Al₃As₂P (space group #156)
functional: DFT (PBE)
remark: without LO-TO splitting
highest zone-center phonon: 418 cm-1

TiMoN₂ (space group #187), ε_[11̄00] = -1.2%, uniaxial
functional: PET-OMat-S (machine-learned potential)
volume: 9.7 Å³/atom